{"compound": "clean (110) facet of NiAl", "system": "ordered monolayer of the carboxylic acid C12H25NO2 (R-COOH → RCOO* + ½ H2, R = 11-aminoundecyl), 4.33 × 10¹⁴ molecules/cm², 1 per cell", "method": "optB88-vdW on rev-vdW-DF2 geometries", "remark": "this kind of calculation missed its lab check; such changes were mostly too negative; noisy by about 0.05 eV", "work function difference (coated minus uncoated) [eV]": -2.56}
{"compound": "PdSi", "space_group": "#62", "system": "freestanding [001]-oriented nanowire, 0.86 nm in diameter,, periodic Pd12Si12 cell of 24 atoms, current parallel to the wire, at 300 K", "method": "r2SCAN", "remark": "not checked against measurements; partly reconstructed from the ideal cut", "ballistic quantum conductance at ΔEF = -0.2 eV [G₀]": 2.27, "ballistic quantum conductance at ΔEF = -0.1 eV [G₀]": 3.09, "ballistic quantum conductance at ΔEF = +0.1 eV [G₀]": 1.99, "ballistic quantum conductance at ΔEF = +0.2 eV [G₀]": 1.83}
{"compound": "ligand-exchange pathway from ZnCl2 + SiH(CH3)3 to ZnHCl + SiCl(CH3)3 in the gas phase", "method": "ωB97X-D3(BJ)", "ΔrS(298 K, 1 bar) [J/(mol K)]": 1.3, "ΔZPE of reaction [kJ/mol]": -3.5}
{"compound": "Al atom dissolved interstitially in amorphous Ru50Ti50", "system": "largest interstitial voids as initial sites, relaxed, arithmetic mean over sites", "method": "r2SCAN", "remark": "not checked against measurements; a learned potential made the glass", "incorporation energy with respect to bulk Al [eV]": -0.61, "E_sol at the TS of the minimum-barrier hop (vs. bulk Al) [eV]": 0.73}
{"compound": "ZrHfO4", "space_group": "#7", "system": "(F_O + F_O) complex, polar orthorhombic phase, Hf and Zr in alternate (001) planes, charge -1, spin 1/2, on the O site with 1 Hf and 2 Zr at a mean 2.11 Å and the O site with 1 Hf and 2 Zr at a mean 2.11 Å, about C1 symmetry, nucleus: Zr with 6 O at 2.09 to 2.55 Å and 1 F at 2.14 Å, 3.31 Å from the atom with the most spin", "method": "HSE06", "remark": "hardly checked against measurements for such a metal; this charge is never the stable one; much of the isotropic part may be the PAW potential's error; the isotropic part is numerically unsure by about 3 MHz; the orbital term is left out, and may be large; the isotropic part lacks core polarization", "⁹¹Zr hyperfine interaction tensor eigenvalue closest to zero [MHz]": -18.2, "intermediate-magnitude principal value of the ⁹¹Zr hyperfine tensor [MHz]": -26.5, "⁹¹Zr hyperfine interaction tensor eigenvalue of greatest magnitude [MHz]": -46.4}
{"compound": "Si", "system": "(N_Si + Ni_i) complex, spin-polarized, total moment 0 μB at charge state +1 and 1 μB at charge state 0, not the lowest-energy structure but a metastable one at charge state 0", "method": "DD-r2SCAN", "remark": "such barriers missed their lab check, and real ones can be far lower", "Marcus barrier height for hole trapping at the defect with charge 0 [eV]": 0.02}
{"compound": "4H-polytype SiC(0001) with every topmost Si atom bearing one OH", "system": "ordered monolayer of the silanetriol C2H8O3Si (O-H* + R-Si(OH)3 → O-Si(OH)2R* + H2O, R = ethyl), 4.07 × 10¹⁴ molecules/cm², 1 per cell", "method": "r2SCAN+rVV10 on rev-vdW-DF2 geometries", "remark": "this kind of calculation missed its lab check; on the hexagonally stacked one of this polytype's two terraces; such changes were mostly too negative; the silanes aren't cross-linked; the uncoated slab has two close forms, which differ in work function", "work function change upon coating (vacuum level shift, no band bending) [eV]": -0.07}
{"compound": "Nb(CH3)3Cl2/Si-terminated NbSi2(10-12) with an Cl precoverage of 7.8 nm⁻²", "system": "slab cell with a surface area of 1.53 nm²", "method": "r2SCAN+rVV10//rev-vdW-DF2", "remark": "the same calculation in rev-vdW-DF2 missed its lab check on clean surfaces; the surface itself rearranges; an adsorbed state may be short-lived; the layer has a lower arrangement that the search missed; it binds differently on the clean surface", "change in adsorption energy relative to the clean surface (positive = weaker binding) [eV]": 1.16}
{"compound": "substitution of C3H4N2 for H2O in aqueous [Pt(C3H4N2)(H2O)3]²⁺ to form [Pt(C3H4N2)2(H2O)2]²⁺", "system": "ligand, in any protonation state: imidazole", "method": "r2SCAN-D4/SMD//B3LYP-D4 with 12 explicit outer waters", "remark": "the same calculation in ωB97M-V/SMD missed its lab check; the method's mean absolute error on like measurements is 2.9 log units", "log₁₀ K_bind (25 °C)": 13.6}
{"compound": "gaseous MoCp2Me2", "system": "name: bis(cyclopentadienyl)dimethylmolybdenum", "method": "binary-encounter-Bethe (BEB) theory on G0W0 levels//ωB97X-D3(BJ)", "remark": "not checked against measurements", "8 eV total electron ionisation (EI) cross-section [Å²]": 0.670, "10 eV total electron ionisation (EI) cross-section [Å²]": 2.21, "12 eV total electron ionisation (EI) cross-section [Å²]": 4.64, "15 eV total electron ionisation (EI) cross-section [Å²]": 9.48, "20 eV total electron ionisation (EI) cross-section [Å²]": 17.8, "30 eV total electron ionisation (EI) cross-section [Å²]": 29.4}
{"compound": "rutile GeO2", "system": "N_O, spin-polarized, total moment 1 μB at charge state +2 and 0 μB at charge state +1, not the lowest-energy structure but a metastable one at charge state +2", "method": "HSE06 + one-dimensional multiphonon theory", "remark": "one charge is never the lowest (negative U); other routes probably dominate; such values missed their lab check badly, and real capture can be far faster", "σn (direct multiphonon, 300 K, q = +2) [cm²]": 1.8e-16, "σn (direct multiphonon, 150 K, q = +2) [cm²]": 1e-16, "σn (direct multiphonon, 450 K, q = +2) [cm²]": 3.4e-16, "electron capture coefficient Cn at 300 K by direct multiphonon capture, initial charge state +2 [cm³/s]": 4e-09, "activation energy of the electron capture cross-section near 300 K, charge state +2 [eV]": 0.04}
{"compound": "gas-phase dissociative ionization e⁻ + Sc(iPr)Cl2 → Sc(iPr)Cl + Cl⁺ + 2 e⁻", "method": "B2GP-PLYP-D3(BJ)//ωB97X-D3(BJ)", "remark": "not checked against measurements", "thermochemical threshold at 0 K [eV]": 18.28}
{"compound": "c-BN", "system": "B_N, overall spin moment 1 μB when the defect charge is -1, 0 μB when it is -2", "method": "DD-r2SCAN", "(2-/-) defect level above the top of the valence band [eV]": 4.28, "(2-/-) defect level below the bottom of the conduction band [eV]": 2.40}
{"compound": "GaN", "system": "Ag_Ga, charge 0, spin 1, about Cs symmetry, nucleus: Ga with 4 N at 1.94 to 1.95 Å, 1.94 Å from the atom with the most spin, mean of 2 alike, the lower in axial coupling's size of 2 such", "method": "r2SCAN on HSE06 geometries", "⁶⁹Ga quadrupolar coupling constant CQ [MHz]": 8.07, "∫(ρ↑ − ρ↓) dV over the atom's Voronoi cell [electrons]": -0.002}
{"compound": "diamond-cubic Ge", "space_group": "Fd-3m", "system": "Fe on Ge's site, at the measured lattice, charge -2, spin 2, about D2d symmetry, nucleus: Ge with 4 Ge at 2.44 to 2.45 Å, 6.18 Å from the atom with the most spin, mean of 8 alike", "method": "PBEsol on HSE06 geometries", "remark": "another electronic state than HSE06's; the isotropic part lacks core polarization", "isotropic ⁷³Ge hyperfine constant [MHz]": -3.10, "uniaxial part (A∥ − A_iso)/2 of the Ge-73 hyperfine tensor [MHz]": -0.17}
{"compound": "gas-phase protolysis Sc(MeCp)3 + N2H4 → Sc(NH2NH)(MeCp)2 + MeCpH", "system": "MeCpH: 1-methylcyclopentadiene", "method": "transition-state theory with Eckart tunneling on PW6B95-D3(BJ)//ωB97X-D3(BJ)", "remark": "the same calculation in ωB97M-V missed its lab check on rates", "log10(k∞/cm³ molecule⁻¹ s⁻¹) at 100 °C": -18.9, "log10(k∞/cm³ molecule⁻¹ s⁻¹) at 200 °C": -18.1, "log10(k∞/cm³ molecule⁻¹ s⁻¹) at 300 °C": -17.6, "log10(k∞/cm³ molecule⁻¹ s⁻¹) at 400 °C": -17.1}
{"compound": "amorphous oxide with a metal composition of In:Ga:Zn = 3:2:1", "system": "O atom (neighbours Ga at 1.82 Å (which has 4 O), Zn at 2.05 Å (4 O), Zn at 2.12 Å (5 O), In at 2.18 Å (5 O); 2.57 Å from the defect) at an O vacancy (charge 0; the missing O was bonded to 2 In and 1 Ga; nearest metals In at 1.7 Å, In at 1.8 Å, Ga at 2.4 Å, In at 3.0 Å and Ga at 3.4 Å), smeared by 1 eV, energy axis anchored to the peak position measured for ZnO", "method": "r2SCAN with a full core hole", "remark": "not checked against measurements; a learned potential made the glass", "O K-edge peak absorption cross section (single peak) [Mb]": 1.07}
{"compound": "amorphous oxide with a metal composition of In:Ga:Zn = 3:1:1", "system": "O atom (neighbours Zn at 1.91 Å (which has 4 O), In at 2.04 Å (4 O), In at 2.11 Å (5 O); 2.33 Å from the defect) at an O vacancy (charge 0; the missing O was bonded to 2 In and 2 Zn; nearest metals Zn at 1.5 Å, In at 1.9 Å, In at 2.3 Å, Zn at 2.3 Å and Zn at 3.5 Å)", "method": "HSE06 on r2SCAN geometries", "remark": "such values missed their lab check; a learned potential made the glass; it may ionize in a larger cell", "C_Q(¹⁷O) [MHz]": 5.66, "asymmetry ηQ of the quadrupole coupling tensor": 0.55}
{"compound": "amorphous In-Zn-O with In:Zn = 5:1", "system": "O atom (bonded to 4 In; 3.03 Å from the defect) at an O vacancy (charge +2; the missing O was bonded to 4 In; nearest metals In at 2.4 Å, In at 2.4 Å, In at 2.5 Å, In at 2.6 Å and Zn at 3.7 Å)", "method": "r2SCAN", "remark": "not checked against measurements; a learned potential made the glass; without the cell's charged background, about 0.2 eV higher per unit of positive charge; with the core hole its sign may differ", "O 1s binding energy shift in the initial-state approximation, relative to the O mean in the pristine film [eV]": 0.84, "initial-state O 1s core-level shift (CLS) from the same atom's binding energy in the pristine structure [eV]": 0.24}
{"compound": "AlN", "system": "(Hf_Al + Mg_Al) complex, charge -1, spin 1/2, about Cs symmetry, nucleus: Hf with 5 N at 2.04 to 2.92 Å, part of the defect and with the most spin", "method": "HSE06", "remark": "hardly checked against measurements for such a metal; the orbital term is left out, and may be large; the isotropic part lacks core polarization", "A_iso(¹⁷⁷Hf) [MHz]": 89.5, "¹⁷⁷Hf anisotropic hyperfine parameter b (A∥ = a + 2b) [MHz]": 24.9}
{"compound": "the gas-phase dissociative ionization e⁻ + Si(NMe2) → Si + NMe2⁺ (rearranged) + 2 e⁻", "method": "B2GP-PLYP-D3(BJ)//ωB97X-D3(BJ)", "remark": "not checked against measurements", "thermochemical threshold at 0 K [eV]": 9.67}
{"compound": "amorphous In-Ga-Zn oxide (In:Ga:Zn = 4:1:1)", "system": "O atom (bonded to 3 In and 1 Zn; 3.91 Å from the defect) at an O vacancy with one H 2.5 Å away (charge -1; as H on metal; the missing O was bonded to 4 In; the metals nearest to the vacant site are In at 1.9 Å, In at 2.0 Å, In at 2.0 Å, In at 2.4 Å and In at 3.7 Å)", "method": "HSE06 on r2SCAN geometries", "remark": "such values missed their lab check; a learned potential made the glass; the structure isn't a minimum in HSE06; it may ionize in a larger cell; metals trap two of the electrons, and in HSE06 such forms are almost never as stable as charge +1; includes a lasting rearrangement of the glass", "C_Q(¹⁷O) [MHz]": 2.46}
{"compound": "clean Si-Co-Si trilayer-terminated CoSi2(111)", "system": "C atom (in CH3; bonded to 3 H, and to Si of the surface) of reacted InMe3 (split into CH3In (on Co and Si), CH3 (on Co and Si) and CH3 (on Si)), adsorbate coverage of 0.91 per nm²", "method": "r2SCAN+rVV10", "remark": "other products may be lower", "bonded C–H distance [Å]": 1.09, "adsorbate–surface C–Si bond length [Å]": 1.90, "height above the topmost non-hydrogen atom of the adsorbate-free surface [Å]": 1.9}
{"compound": "gas-phase dipolar dissociation e⁻ + Pt(C2H4)(CO)2 → Pt(C2H4)(CO)⁻ + CO⁺ + e⁻", "method": "CCSD(T)//ωB97X-D3(BJ)", "remark": "not checked against measurements", "thermochemical threshold at 0 K [eV]": 14.53}